Simulation summary

[DFT (PBE)] WTaSe4, isolated sheet: a-axis lattice constant = 3.404 angstrom, b = 5.902 angstrom, thickness d from the bottommost to the topmost atom = 3.384 angstrom
[r2SCAN+D3(BJ)] HgPbTe2 (space group No. 160), isolated sheet, thickness of 3 layers (remark: doubtful): VBM depth below vacuum = 5.2 eV
[DFT (PBEsol)] GeSi3O8 (space group Cmmm), neutral O interstitial, 24-atom cell, from the pure elements: formation enthalpy = 4.3 eV
[DFT (PBEsol)] AgW4(110) (space group No. 139), 4.6 Å thin film: work function Φ = 4.9 eV
[MS2] Al9Nb3Ti4 (space group No. 123), neutral Al antisite on the Ti site (site 2 of 3), 32-atom supercell: near-Fermi-level density of states (DOS, window half-width ≈ 0.4 eV) = 0.574 states/eV per atom
[DFT (PBEsol)] RuZrN2(11-20) (space group No. 166), 8.3 Å thin film (remark: doubtful: it includes the strain energy of another functional's geometry): surface energy per unit area = 3.2 J m-2
[DFT (r2SCAN)] ordered Zr0.5Ti0.5O2 (space group No. 51): formation energy per atom = -3.5 eV atom⁻¹; vs experiment: ZrTiO4 (Pbcn): formation enthalpy = -2024.1 kJ/mol, or -3.4964 eV/atom (298 K)
[DFT (PBEsol)] Zn2Hg4SeS2Te3 (space group No. 6): mean nearest-neighbour (NN) distance of selenium for a coordination number of 4 = 2.613 angstrom, mean nearest-neighbour (NN) distance of sulfur for a coordination number of 4 = 2.515 angstrom